Simulation summary

We ran r2SCAN+D3(BJ)-ATM on the (10-10) hexagonal YZn2Ga surface [P63/mmc] (3.7 Å slab) and found that its γ_surf is 1.65 J/m2.
We ran DFT (LDA) on the (010) surface of Mg2Cd3Se2Te3 [Imm2] (8.9 Å film) (remark: doubtful: it includes the strain energy of another functional's geometry) and found that its γ_surf is 0.44 J/m2.
When the (110) tetragonal WIr5Al4 surface [P4/mmm] (6.2 Å slab) is calculated with rev-vdW-DF2 (remark: doubtful: it includes the strain energy of another functional's geometry), the γ_surf is 2.58 J/m2.
We ran DFT-r2SCAN on the (010) orthorhombic MgCu2O3 surface [Pmmn] (4.7 Å slab) (remark: doubtful: it includes the strain energy of another functional's geometry) and found that its γ_surf is 1.57 J/m2.
When the (001) surface of LaAs2 [P21/c] (5.1 Å film) is calculated with DFT (LDA), the γ_surf is 1.13 J/m2.
When the (100) orthorhombic InTaO4 surface [Cmmm] (6.8 Å slab) is calculated with r2SCAN+D3(BJ)-ATM, the γ_surf is 1.96 J/m2.
We ran DFT-HSE06 on the (110) tetragonal La4YGa5 surface [P4/mmm] (10.3 Å slab) (remark: doubtful: it includes the strain energy of another functional's geometry) and found that its γ_surf is 0.92 J/m2.
When the (10-10) surface of Y3Ag3Si2Ge [P-62m] (12.1 Å film) is calculated with MACE-MPA-0 (machine-learned potential), the γ_surf is 1.43 J/m2.